Simulation summary

HSE06 (relaxed in HSE06) gives substitutional N at the O site in amorphous In2O3 (at an O site originally bonded to In at 2.12 Å, In at 2.13 Å, In at 2.26 Å, In at 2.36 Å) (remark: a learned potential made the glass; not checked against measurements, and a related check on crystals missed; one site in one model) a reaction energy of filling the O vacancy (negative if favourable) (from ½N2, charge 0 when empty and -1 when filled, Fermi level at the conduction band minimum) of 0.91 eV and a reaction energy of filling the O vacancy (negative if favourable) (from ½N2, charge +2 when empty and -1 when filled, Fermi level at the conduction band minimum) of 1.32 eV.
DFT-r2SCAN gives O-site F in amorphous In-Ga mixed oxide ([In]:[Ga] = 2:1) (mean over sites) (remark: a learned potential made the glass; not checked against measurements; the sites that gave a value needn't be typical) a reaction energy of filling the O vacancy (negative if favourable) (from ½F2, charge 0 when empty and +1 when filled, Fermi level at the conduction band minimum) of -5.05 eV and a reaction energy of filling the O vacancy (negative if favourable) (from ½F2, charge +2 when empty and +1 when filled, Fermi level at the conduction band minimum) of -4.04 eV.
DD-PBE0 predicts that a-InGaZnO (In:Ga:Zn = 2:1:1) with one O atom replaced by Cl (at an O site originally bonded to Zn at 1.94 Å, In at 2.12 Å, In at 2.14 Å, In at 2.19 Å) (remark: a learned potential made the glass; not checked against measurements; one site in one model; includes a lasting rearrangement of the glass) has a reaction energy of filling the O vacancy (negative if favourable) (from ½Cl2, charge 0 when empty and +1 when filled, Fermi level at the conduction band minimum) of -1.31 eV and a reaction energy of filling the O vacancy (negative if favourable) (from ½Cl2, charge +2 when empty and +1 when filled, Fermi level at the conduction band minimum) of -2.31 eV.
DFT-r2SCAN gives substitutional Cl at the O site in amorphous Ga2O3 (at an O site originally bonded to Ga at 1.81 Å, Ga at 1.87 Å, Ga at 1.92 Å) (remark: a learned potential made the glass; not checked against measurements; one site in one model) a reaction energy of filling the O vacancy (negative if favourable) (from ½Cl2, charge 0 when empty and +1 when filled, Fermi level at the conduction band minimum) of 0.19 eV and a reaction energy of filling the O vacancy (negative if favourable) (from ½Cl2, charge +2 when empty and +1 when filled, Fermi level at the conduction band minimum) of -0.52 eV.